Calculations on HfSnPtSe6 [R3] (at 4.5 GPa) with r²SCAN+D3(BJ) yield an atomic volume of 22.3 Å^3/atom.
With DFT (LDA), we obtain for cubic magnesium germanide an atomic volume of 20.9 Å^3/atom.
With PET-OMat-S (machine-learned potential), we obtain for Cd5CoLa [P4/mmm] a Hill shear modulus of 19.61 GPa, a modulus of elasticity (Hill average) of 52.22 GPa, an elastic stiffness constant C11 of 75.23 GPa, an elastic stiffness constant C12 of 34.34 GPa, an elastic stiffness constant C13 of 43.66 GPa and an elastic stiffness constant C33 of 72.17 GPa.
With optB86b-vdW, we obtain for rock-salt scandium monosulfide (-0.75% uniaxial strain along [001]) a density of states N(E) averaged over approximately EF ± 0.2 eV of 0.525 states/eV per atom, an average vF of 7.286 10⁵ m/s, a strain-induced change in total energy of 0.921 meV per atom and a uniaxial stress (+ tensile, − compressive) of -2.093 GPa.
Calculations on CuPdSc [Cmcm] with hybrid DFT (HSE06) yield a theoretical VBM–CBM gap of 0.00 eV.
With hybrid DFT (HSE06), we obtain for Ga4BNP4 [R3m] a theoretical smallest valence-to-conduction band gap at the same k-point of 0.487 eV and a mh* (harmonic average over directions) of 0.279 m_e.
With DFT (r2SCAN), we obtain for Ga3AlZn4Sc2 [C222] (on the lattice of Y2Zn4AlGa3) a density of states N(E) averaged over approximately EF ± 0.2 eV of 0.256 states/eV per atom.
With r²SCAN+SOC, we obtain for Sn4PtIr [P4/mmm] (+0.8% biaxial strain in the (001) plane) an atomic volume of 22.1 Å^3/atom.
With vdW-DF2, we obtain for LiRbBr2 [Immm] (+1.5% uniaxial strain along [100]) a theoretical smallest valence-to-conduction band gap at the same k-point of 3.849 eV.
With hybrid DFT (HSE06), we obtain for Li2Nb2Se3S [P3m1] (-3% uniaxial strain along [11-20]) a mean ε_trans of 0.665 %.
Calculations on InSe (indium monoselenide) [C2/m] (-1.5% biaxial strain in the (100) plane) with r²SCAN+D3(BJ) (remark: doubtful: it relaxed to a cell whose proportions differ from the given one's by over 8%) yield an atomic volume of 26.2 Å^3/atom.
With PBEsol+U, we obtain for BeMg4Se2Te3 [Imm2] an electron band mass of 0.19 m_e.
Calculations on LiMgInO3 [Imm2] with DFT (r2SCAN) yield an E_f of -2.33 eV per atom.
With DFT (r2SCAN), we obtain for MgHe2TiF6 [Fm-3m] an E_f of -3.00 eV per atom.
Calculations on Sc2O [P-3m1] with DFT (r2SCAN) yield an atomic volume of 15.6 Å^3/atom.
With hybrid DFT (HSE06), we obtain for GaAgPdBa [R3m] a theoretical VBM–CBM gap of 0.00 eV.